Simulation summary

r2SCAN+U run on V11AlSr2O22 in Amm2, orthorhombic finished: spacing between the uppermost valence band and the next one of like spin = 0.00 eV
DFT-HSE06 run on Mn2CdCl6 in C2/m, monoclinic finished: maximum magnitude of the atomic-sphere moment μ(Mn) = 4.51 μ_B
DFT-r2SCAN run on Zn6Au4Sr in P-6m2, hexagonal finished: unscreened Drude plasma energy = 5.67 eV, minimum Drude plasma frequency over polarization directions = 4.90 eV, energy of the lowest plasmon mode = 10.35 eV, Q_LSP (−ε′/ε″) at 633 nm = 1.4, opaque-surface solar absorptance α_sol = 20 %, VLT (10 nm film) = 26 %
DFT-r2SCAN run on Al4Ti8CO3 in P-3m1, trigonal finished: elastic stiffness constant C11 = 289 GPa, elastic stiffness constant C12 = 71.2 GPa, elastic stiffness constant C13 = 108 GPa, elastic stiffness constant C33 = 289 GPa, elastic stiffness constant C44 = 109 GPa, elastic stiffness constant C14 = 7.6 GPa
DFT-r2SCAN run on Y5GeS4 in I4/m, tetragonal finished: L* = 55, CIELAB a* (+ red, − green) = -6, CIELAB yellow-blue coordinate b* = -5, chroma in the CIE L*a*b* colour space = 8
DFT-r2SCAN run on Fe4MoV15 in P4/mmm, tetragonal finished: average volume per atom = 12.9 Å³/atom
DFT-r2SCAN run on Pt2As in C2/m finished: ρλ figure of merit along the worst transport axis = 26.5 ×10⁻¹⁶ Ω m²
DFT-r2SCAN run on Hf4ScC3N2 in R-3m, rhombohedral finished: Sc 3d partial density of states at the Fermi level per eV per Sc atom = 0.22, Hf 5d partial density of states at the Fermi level per eV per Hf atom = 0.16, C 2p partial density of states at the Fermi level per eV per C atom = 0.12, N 2p partial density of states at the Fermi level per eV per N atom = 0.049